| compound | symmetry | system | experiment | method | formation enthalpy [eV atom⁻¹] |
|---|---|---|---|---|---|
| Bi8Se3 | R-3m | - | - | r²SCAN+D4 | -0.19 |
| CdTeO4 (cadmium tellurate) | P2/c | - | - | HSE06 hybrid DFT | -1.02 |
| TiScNaO4 | Pmc2_1 | - | - | r²SCAN+rVV10 | -3.31 |
| hematite (ferric oxide) | - | - | formation enthalpy = -824.2 kJ/mol (α, 298 K) | r2SCAN meta-GGA | -1.69 |
| SiSe | Cmc21 | - | - | optB86b-vdW | -0.26 |
| Ga5Ru6Ta | Cmmm | - | - | r2SCAN meta-GGA | -0.46 |
| Ba3ZrRu2O9 | P63/mmc | - | - | r2SCAN meta-GGA | -2.57 |
| InHf3N2 | P63/mmc | - | - | r2SCAN meta-GGA | -1.37 |
| MgGeP2 | I-42d | - | - | HSEsol | -0.37 |
| MoV64Si31C32 | P-6m2 | - | - | r2SCAN meta-GGA | -0.58 |
| Mo15Se19 | P63/m | - | - | r2SCAN meta-GGA | -0.58 |
| half-Heusler BiPdLu | - | - | - | r²SCAN+rVV10 | -0.96 |
| Cd3Rh2Ti3 | P-62m | - | - | r2SCAN meta-GGA | -0.43 |
| Ta3CuO8 | C2/m | - | - | r²SCAN+rVV10 | -2.59 |
| Ga4Ti12BC8 | P-6m2 | spin-restricted | - | r2SCAN meta-GGA | -0.83 |
| Ca12Al14O33 (C12A7) | I-4 | - | Ca12Al14O33 (I-43d): formation enthalpy = -4617 kcal/mol (298 K) | r2SCAN meta-GGA | -3.30 |